{"compound": "SrPbS2", "space_group": "P4/mmm", "method": "GGA-PBEsol", "wavenumber of the lowest-lying optical phonon at the Brillouin zone centre (negative if imaginary) [cm-1]": 51.33}